Calculated properties

Compound & Case & Theory & Remark & Result \\
\hline
reaction OH* → H* + O* on Al/Rh-terminated RhAl(110) precovered with 5.9 Al(CH3) per nm² & 1.01 nm² of surface per periodic cell & rev-vdW-DF2 & this method missed its lab check on clean surfaces' barriers; an adsorbed state may be short-lived; the layer rearranges into a higher form than its reference, and a lower one may exist; only an estimate, as no saddle converged & reverse activation barrier from the separately adsorbed products 0.35 eV \\
Si₂H₆* → 2 SiH₃* reaction on the mixed nickel/silicon-terminated NiSi(111) carrying 2.6 PF₃ nm⁻² & 1.16 nm² of surface per periodic cell & RPBE//rev-vdW-DF2 & the surface itself rearranges; the layer rearranges into a higher form than its reference, and a lower one may exist & reverse activation barrier from the separately adsorbed products 2.29 eV \\
*NH₃ → *NH₂ + *H on Rh(111) predosed with fluorine to 11.9 atoms nm⁻² & 1.01 nm² of surface per periodic cell & rev-vdW-DF2 & this method missed its lab check on clean surfaces' barriers; the layer rearranges into a higher form than its reference, and a lower one may exist & reverse activation barrier from the separately adsorbed products 0.45 eV \\
reaction H2* → 2 H* on Al/Co-terminated CoAl(110) precovered with 14.3 Al per nm² & 0.91 nm² of surface per periodic cell & rev-vdW-DF2 & this method missed its lab check on clean surfaces' barriers & reverse activation barrier from the separately adsorbed products 1.51 eV; ETS relative to the gas-phase reactant 0.61 eV \\
Ru(PF₃)₅* → Ru(PF₃)₄* + PF₃* on Ru(0001) precovered with 2.5 I atoms/nm² & 1.59 nm² of surface per periodic cell & RPBE//rev-vdW-DF2 & an adsorbed state may be short-lived; the layer rearranges into a lower form than its reference; the layer has a lower arrangement that the search missed; the search may have missed a lower arrangement of the layer; the saddle is mainly another motion than the bond's breaking; further bonds break past the saddle & reverse activation barrier from the separately adsorbed products 2.75 eV \\
reaction SiH3CH3* → CH3* + SiH3* on Si-terminated PtSi(011) (axes b < a < c) precovered with 4.4 PF3 per nm² & 1.58 nm² of surface per periodic cell & rev-vdW-DF2 & this method missed its lab check on clean surfaces' barriers; the layer rearranges into a lower form than its reference; an adsorbed state may be short-lived; counts from the reactant's rearranged layer; the search may have missed a lower arrangement of the layer & reverse activation barrier from the separately adsorbed products 2.37 eV \\
CO dissociation to C* + O* on Si-terminated NbSi₂(101̄2) at 13.7 nm⁻² Si precoverage & 1.53 nm² of surface per periodic cell & RPBE//rev-vdW-DF2 & the layer has a lower arrangement that the search missed; the surface itself rearranges & reverse activation barrier from the separately adsorbed products 2.04 eV; ETS relative to the gas-phase reactant 0.44 eV; TS energy shift, covered minus clean surface, gas-referenced 0.03 eV \\
Si₂H₆* dissociation into SiH₃SiH₂* and H* on Si-terminated Mo₃Si(110) with 7.4 preadsorbed Br atoms per nm² & 1.35 nm² of surface per periodic cell & rev-vdW-DF2 & this method missed its lab check on clean surfaces' barriers; the layer rearranges into a higher form than its reference, and a lower one may exist; an adsorbed state may be short-lived & reverse activation barrier from the separately adsorbed products 0.72 eV \\
dissociation of adsorbed CH₃CH₂I into adsorbed CH₃CHI and H on the Ir(111) surface precovered with 1.9 MeCp ligands per nm² & 1.61 nm² of surface per periodic cell & RPBE//rev-vdW-DF2 & the barrier may be too high, as the path starts above the reactants' lowest state & reverse activation barrier from the separately adsorbed products 1.08 eV \\
reaction CO2* → CO* + O* on Ru/Si-terminated CsCl-type RuSi(110) precovered with 6.2 CO per nm² & 0.97 nm² of surface per periodic cell & RPBE//rev-vdW-DF2 & - & reverse activation barrier from the separately adsorbed products 1.10 eV; TS energy shift, covered minus clean surface, gas-referenced 0.18 eV \\
dissociation of adsorbed SiH₃Cl into adsorbed SiH₃ and Cl on F-covered, Si-terminated tetragonal MoSi₂(112) (16.9 F nm⁻²) & 1.24 nm² of surface per periodic cell & r²SCAN+rVV10//rev-vdW-DF2 & the same calculation in rev-vdW-DF2 missed its lab check on clean surfaces' barriers; the surface itself rearranges; the layer rearranges into a higher form than its reference, and a lower one may exist; the layer has a lower arrangement that the search missed; may include a further rebuilding of the surface & reverse activation barrier from the separately adsorbed products 1.69 eV \\
the reaction H2O* → OH* + H* on Mo(110) precovered with 12.5 CO per nm² & 1.12 nm² cell & RPBE//rev-vdW-DF2 & - & reverse activation barrier from the separately adsorbed products 1.41 eV; TS energy shift, covered minus clean surface, gas-referenced 1.18 eV \\
the reaction SiHCl3* → SiHCl2* + Cl* on Si-terminated C54-TiSi2(111) precovered with 3.7 N(CH3)2 per nm² & 1.36 nm² cell & rev-vdW-DF2 & this method missed its lab check on clean surfaces' barriers; the layer rearranges into a higher form than its reference, and a lower one may exist; the barrier may be too high, as the path starts above the reactants' lowest state; the surface itself rearranges; only an estimate, as no saddle converged & reverse activation barrier from the separately adsorbed products 1.38 eV \\
surface step Ni(CH₂CHCH₂)₂* → Ni(CH₂CHCH₂)(CH₂CCH₂)* + H* on the Ni termination of δ-Ni₂Si(100) (cell axes b < a < c) covered beforehand with 8.6 SiCl per nm² & 1.05 nm² of surface per periodic cell & optB88-vdW//rev-vdW-DF2 & the same calculation in rev-vdW-DF2 missed its lab check on clean surfaces' barriers; the surface itself rearranges; the layer rearranges into a lower form than its reference; an adsorbed state may be short-lived; the layer has a lower arrangement that the search missed; the layer rearranges into a higher form than its reference, and a lower one may exist; the barrier may be too low, as DFT didn't follow the whole path & reverse activation barrier from the separately adsorbed products 3.24 eV \\
cleavage of SiH₂Cl₂* into SiHCl₂* and H* on the (100) face of Co/Si-terminated CoSi predosed with 1.3 iPr-amd per square nanometre & 1.56 nm² cell, iPr-amd: N,N'-diisopropylacetamidinate & RPBE//rev-vdW-DF2 & - & reverse activation barrier from the separately adsorbed products 0.60 eV; ETS relative to the gas-phase reactant 0.09 eV \\
Al(CH₃)₃* ⟶ Al(CH₃)₂* + CH₃* on Al-terminated θ-CuAl₂(001) with an hfac areal density of 2.2 per nm² & 1.83 nm² cell, hfac: hexafluoroacetylacetonate & optB88-vdW//rev-vdW-DF2 & the same calculation in rev-vdW-DF2 missed its lab check on clean surfaces' barriers; the layer rearranges into a lower form than its reference; the surface itself rearranges; the layer has a lower arrangement that the search missed; counts from the reactant's rearranged layer; the search may have missed a lower arrangement of the layer & reverse activation barrier from the separately adsorbed products 0.93 eV \\